Simulation summary

Crystal & Symmetry & lab value & Theory & Result \\
\hline
monoclinic CaAl$_{2}$O$_{4}$ & P2$_{1}$/m & - & HSE06 & theoretical least direct gap 6.45 eV \\
KHS3 & P21 & - & HSE06 & theoretical least direct gap 2.91 eV \\
monoclinic Ba$_{2}$PbO$_{3}$ & P2$_{1}$/c & - & HSE06 & theoretical least direct gap 3.54 eV; density 6.97 g/cm³; energy above competing phases 11 meV/atom \\
orthorhombic NiGeO$_{2}$ & Pnma & - & HSE06 & theoretical least direct gap 3.19 eV; density 4.61 g/cm³; energy above competing phases 188 meV/atom \\
lakargiite (CaZrO$_{3}$) & - & density 4.621 g/cm³ (perovskite type, X-ray cell volume) & HSE06 & theoretical least direct gap 5.68 eV; density 4.64 g/cm³; energy above competing phases -20 meV/atom \\
Na2La2Ti3O10 & I4/mmm & band gap 3.5 eV (powder) & HSE06 & theoretical least direct gap 3.82 eV; theoretical band gap with spin-orbit coupling 3.65 eV \\
Na3ScBr6 & P-31c & - & HSE06 & theoretical least direct gap 4.82 eV; theoretical band gap with spin-orbit coupling 4.66 eV \\
tetragonal Sr$_{3}$Al$_{2}$O$_{6}$ & I4/mmm & Sr3Al2O6 (Pa-3): band gap 6.3 eV & HSE06 & theoretical least direct gap 3.86 eV \\
tetragonal YPS$_{4}$ & I4$_{1}$/acd & - & HSE06 & theoretical least direct gap 3.21 eV; density 2.99 g/cm³; energy above competing phases 10 meV/atom \\
trigonal BaCa$_{2}$Br$_{6}$ & P$\bar{3}$1m & - & HSE06 & theoretical least direct gap 5.93 eV; theoretical band gap with spin-orbit coupling 5.81 eV \\
monoclinic BaSe$_{2}$O$_{5}$ & P2$_{1}$/c & - & HSE06 & theoretical least direct gap 4.92 eV \\
hexagonal LiTaO$_{2}$ & P6$_{3}$/mmc & - & HSE06 & theoretical least direct gap 2.71 eV \\